DFT results

YBiO3 (Pnma), (001) surface, ending in 2 O over O
functional: DFT-r2SCAN
Δz of surface O (positive away from the slab center): -0.14 Å